Calculated properties

Hf2ZrO6 in P-3m1
functional: r2SCAN
enthalpy of formation: -3.81 eV per atom

LuCoMnO4 in R3m
functional: PBE
total magnetic moment per atom: 0.98 Bohr magnetons per atom

beta-tin, biaxially strained by -0.5% in the (110) plane
functional: GFN1-xTB (tight binding)
strain energy E<sub>s</sub>: 0.835 meV atom⁻¹
mean in-plane stress (negative in compression): -0.985 GPa

orthorhombic ZnMnTe<sub>2</sub> in Pmmm, biaxially strained by +0.75% in the (010) plane
functional: PBE
density of electronic states g(E) within roughly 0.4 eV on either side of the Fermi level: 0.287 states/eV per atom
maximum spin magnetic moment on a single atom: 4.014 μ_B

TaW3C2N2 in Pmm2, +1% biaxial strain in the (001) plane
functional: MACE-MPA-0 (machine-learned potential)
atomic volume: 10.5 Å³ per atom

LuAu2In in Fm-3m, +3% biaxial strain in the (001) plane, other dimensions held
functional: r2SCAN
mean nearest-neighbour distance: 3.035 Å
distance from gold to the closest atom in its first coordination shell: 3.035 Å
longest Au–neighbour distance in the first coordination sphere: 3.035 Å

hexagonal YN (yttrium mononitride) in P6<sub>3</sub>/mmc, NiAs-type starting geometry
functional: B3LYP
calculated E<sub>gap</sub>: 1.76 eV
experimental value: YN (Fm-3m): band gap = 1.5 eV

trigonal Mo<sub>2</sub>SeTe<sub>3</sub> in P3m1
functional: GW (G0W0@PBE)
calculated minimum direct band gap: 1.186 eV

trigonal CdMgSSe in P3m1
functional: LDA
effective mass of electrons: 0.14 m₀

monoclinic GeSn<sub>2</sub>N<sub>4</sub> in P2<sub>1</sub>/m
functional: LDA
average of the 4 shortest interatomic distances from the Sn site: 2.004 Å

hexagonal Y<sub>2</sub>InGaS<sub>6</sub> in P-6m2, P = 16 GPa
functional: PBEsol
atomic volume: 19.9 Å³ per atom

monoclinic Ni<sub>3</sub>Ga<sub>2</sub>Sn<sub>2</sub> in Cm
functional: PBE
enthalpy of formation: -0.25 eV per atom